Simulation summary

## Na8AuHg2 [C2/m]
r²SCAN results
electrons per atom (filled shells, Au 5d): 9.9
band centre from the Fermi level (filled shells, Au 5d): -4.15 eV
electrons per atom (filled shells, Hg 5d): 10
band centre from the Fermi level (filled shells, Hg 5d): -7.56 eV